Simulation summary

A Si atom (bonded to 2 O at 1.62 Å, 1 N at 1.70 Å and 1 Si at 2.39 Å; bonded to the added N; 0.9 Å into the Si from the interface) at a regular Si-Si bond with added NH (charge 0; 1.4 Å into the Si from the interface) in a stack of SiO2 on Si(001) (model 2) was studied in HSE06 ΔSCF (remark: atoms' shifts narrowly missed their lab check; one small model of the interface; the frozen core made Si's shifts 12% too large in test molecules), where its core-level Si 2p binding-energy shift (relative to the same atom without the defect) equals 0.34 eV.